Computed values

compound; space group; measured; functional; remark; formation energy from the elements [eV/atom]
Mg3Hf2ZrPd6; Immm; -; vdW-DF2; -; -0.72
InFeF6; P-1; -; DFT (LDA); doubtful: it includes the strain energy of another functional's geometry; -2.46
KMoCl6; R-3; -; DFT-r2SCAN; -; -1.34
BaPb2SnTe4; P4/mmm; -; DFT-HSE06; -; -0.77
Ti4WGa3; P4/mmm; -; TPSS; doubtful: it includes the strain energy of another functional's geometry; -0.40
HfVGa; P4/nmm; -; DFT-HSE06; doubtful: it includes the strain energy of another functional's geometry; -0.40
Cd2Be2SSe3; P3m1; -; DFT (LDA); doubtful: it includes the strain energy of another functional's geometry; -0.62
BaTa2O6; Pbam; -; optB88-vdW; doubtful: it includes the strain energy of another functional's geometry; -3.33
ZrVAg; P4/nmm; -; DFT-r2SCAN; -; 0.00
RbKNaBi; F-43m; -; MACE-MPA-0 (machine-learned potential); -; -0.35
MoHf2C3; P3m1; -; PET-OMat-S (machine-learned potential); -; -0.09
NbTiN; P31m; -; MACE-MPA-0 (machine-learned potential); -; -1.14
NbIrCuAl; F-43m; -; DFT-PBEsol; -; -0.49
Sr3La3P3TeSe2; Cm; -; optB88-vdW; doubtful: it includes the strain energy of another functional's geometry; -1.86
As2S2Se; R-3m; -; DFT (LDA); -; -0.16
TlSiP; R3m; -; PET-MAD-S 1.6 (machine-learned potential); -; 0.15
CdSnAs2; P-4m2; CdSnAs2 (I-42d): formation enthalpy -60.7 kJ/mol; DFT (LDA); doubtful: it includes the strain energy of another functional's geometry; -0.05
LiTaF6; Fm-3m; -; DFT-PBEsol; -; -3.25
TaNb2AsP2; Imm2; -; DFT (LDA); doubtful: it includes the strain energy of another functional's geometry; -0.93
ZrTi3Ta4Si4; Amm2; -; TM; doubtful: it includes the strain energy of another functional's geometry; -0.64
BaBe2PAs; I4mm; -; DFT-r2SCAN; -; -0.81
Hf2TiZr6Ag3; Cmmm; -; DFT-PBEsol; -; -0.09
Ca2CrSbO6; C2/m; -; DFT-r2SCAN; -; -2.57
CdSiF6; R-3; -; r2SCAN+D4+SOC; -; -3.11